When the aqueous reaction CH3C(O)OOH + SiH(SiH3)2(OSiH3) → CH3COOH + SiH(SiH3)(OSiH3)2 (undissociated molecules at 1 mol/L in pure water, no explicit solvent) is calculated with LC-ωPBE-D3(BJ)/SMD//B3LYP-D4 (remark: checked against only a few measurements), the Gibbs free energy of reaction at 25 °C is -521.2 kJ mol⁻¹. We ran DFT-LDA on orthorhombic Pca2_1 ZrO2:Ce with Ce on 6.25% of cation sites and the dopants put into adjacent cation planes in turn, the planes normal to the polar phase's c axis (zero stress, Zr30Ce2O64 supercell, homogeneous polarization switching via the tetragonal phase) (remark: the same calculation in r2SCAN+rVV10 missed its lab check; real films switch at far lower fields) and found that its ideal coercive field from the steepest point of the switching energy profile, forward is 7.6 MV/cm and its E_c,int from the path's maximum slope, backward direction is 7.6 MV/cm. When the reactant complex of the gas-phase reaction HfI4 + SiH3NHSiH3 → Hf(N(SiH3)2)I3 + HI (singlet; second reactant: a molecular model of an imide bridge; surface modeled: silicon nitride) is calculated with ωB97M-V//ωB97X-D3(BJ) (remark: not checked against measurements), the enthalpy change from the free reactants at 298 K is -57.7 kJ mol⁻¹. When a free-standing (100) film of 6 cation layers cut from polar orthorhombic (Pca21) Hf0.5Zr0.5O2 (polar axis c, Hf and Zr in alternate planes, at +1.5% biaxial strain, bare) is calculated with one-shot HSE06 on r2SCAN+rVV10 orbitals and geometries (remark: not checked against measurements; it may have no barrier to the lower form; only metastable; the k-mesh can miss a band edge), the ionization potential of the positively poled surface is 8.03 eV, the ionization potential (IP) of the negative polar face is 8.20 eV, the electron affinity of the positive polar surface is 2.95 eV, the electron affinity (EA) on the face with negative polarisation charge is 3.13 eV and the calculated electronic band gap (counting any surface states) is 5.07 eV. We ran HSE06 ΔSCF on r2SCAN+rVV10 geometries on a Cl atom (bonded to Al of the surface) of reacted HfCl4 (split into Cl3Hf (on Al and O) and Cl (on Al)) on bare amorphous Al2O3 (coverage 0.90 per nm²) (remark: not checked against measurements; one small patch, and a learned potential made the glass; other products may be lower) and found that its Cl 2p3/2 binding energy minus that of Cl bonded to Hf in gaseous HfCl4 is -1.91 eV. We ran r2SCAN+rVV10 on an adatom of Fe on free-standing monolayer phosphorene and found that its favoured charge state q for E_F in the middle of the gap is 0.00 e. We ran r2SCAN+rVV10 on MoCl5 adsorbed on a full inhibitor layer of aniline (bound by aniline → C6H6N* + ½ H2; 1.9 per nm²) on bare (0001) face of ruthenium (1.57 nm² supercell) (remark: the inhibitors move aside, over an unknown barrier) and found that its d_min(Mo_molecule–Ru_surface) is 2.48 Å, its vertical distance of the precursor's Mo above the undisturbed layer's highest heavy atom is 0.0 Å and its total Bader charge of the adsorbed molecule is -1.41 e. We ran r2SCAN+rVV10 on Si(100)-2×1:H, with a single H on every dimer atom (1.18 nm² supercell) and found that its absolute energy of the slab's highest occupied level (vs. vacuum) is -5.24 eV and its slab CBM vs. vacuum is -3.56 eV. When an O atom (in C3H9OSi; bonded to C and Si; accepting an H bond from O) of the adsorbed product of the step O-SiMe3* + H2O2 → O-SiMe2(OMe)* + H2O (earlier: SiMe3(NMe2) binds at O-H and loses NMe2 as HNMe2) on α-cristobalite SiO2(101) with 4.9 Q³ silanols/nm² (0.61 nm⁻² coverage) is calculated with HSE06 ΔSCF on r2SCAN+rVV10 geometries (remark: not checked against measurements; the product may have lower forms), the O 1s core-electron binding energy shift (ΔCEBE) from the O with bonded neighbours H and O in H2O2 vapour is -2.73 eV. We ran RPBE + Boltzmann transport on Ti2InC MAX phase (remark: the same calculation in r2SCAN missed its lab check) and found that its ρ_ph along the a axis at 673 K is 24.7 micro-ohm cm, its ρ_c(673 K), phonon-limited is 119 micro-ohm cm and its direction-averaged phonon-limited resistivity at 673 K is 33.5 micro-ohm cm. We ran r2SCAN meta-GGA on an O atom (bonded to 2 In and 2 Zn; 3.64 Å from the defect) at interstitial H (charge -1; as a hydroxyl; nearest metals Ga at 2.6 Å, In at 2.7 Å, In at 2.7 Å, In at 2.9 Å and Zn at 3.0 Å) in amorphous InGaZnO4 with a low mass density of 5.24 g cm⁻³ (remark: not checked against measurements; a learned potential made the glass; metals trap two of the electrons, and in HSE06 such forms are almost never as stable as charge +1; includes a lasting rearrangement of the glass; without the cell's charged background, about 0.2 eV higher per unit of positive charge; with the core hole its sign may differ) and found that its O 1s binding energy shift without final-state effects, relative to the O average in the defect-free film is -0.28 eV and its initial-state O 1s core-level binding energy shift relative to the same atom in the defect-free structure is -0.13 eV. We ran r2SCAN+rVV10 on polar orthorhombic (Pca21) ZrO2 with Si on 6.25% of the cation sites and uncompensated vacancies on 1.56% of the O sites (stress-free, one quasi-random Zr30Si2O63 cell) and found that its effective CN of Si is 4.8, its average bond distance of Si to its bonded neighbors is 1.731 Å, its effective CN of Zr is 6.4, its average bond distance of Zr to its bonded neighbors is 2.136 Å, its effective CN of O is 3.1 and its average bond distance of O to its bonded neighbors is 2.085 Å.